Simulation summary

## monoclinic zirconium dioxide, (H$_{\mathrm{i}}$–H$_{\mathrm{i}}$) defect complex, charge +1, spin 1/2, about C1 symmetry, nucleus: Zr with 7 O at 2.13 to 2.25 Å and 1 H at 2.39 Å, with the most spin
r²SCAN on HSE06 geometries results
remark: hardly checked against measurements for such a metal; this charge is never the stable one; much of the isotropic part may be the PAW potential's error; the isotropic part is numerically unsure by about 3 MHz; the orbital term is left out, and may be large; the isotropic part lacks core polarization; in a test radical the isotropic part was over 25% off the all-electron value
isotropic component of the ⁹¹Zr hyperfine tensor: 48.4 MHz